crystal	space group	theory	remark	energy of mixing from Sr2ZrRuO6 and Ca2ZrRuO6 in the I4/m structure [meV/atom]
RuZrCaSrO₆	No. 82	WC	doubtful: it includes the strain energy of another functional's geometry	4.735